{"compound": "L12 AgPt3", "method": "r2SCAN+SOC", "density of states within about 0.4 eV of the Fermi level [states/eV per atom]": 0.851}
{"compound": "PdRh4Mg5", "space_group": "P4/mmm", "method": "MS1", "remark": "doubtful: it includes the strain energy of another functional's geometry", "formation energy [eV per atom]": -0.5}
{"compound": "MgCd6ZnSe8", "space_group": "I-4m2", "system": "neutral Se vacancy (next to 3 Cd and 1 Mg), 32-atom cell, from the pure elements", "method": "r²SCAN", "formation energy [eV]": 3.2}
{"compound": "SrAgP", "space_group": "P63/mmc", "system": "(11-20) surface, 4.4 Å film", "method": "DFT-LDA", "ionization energy [eV]": 3.5}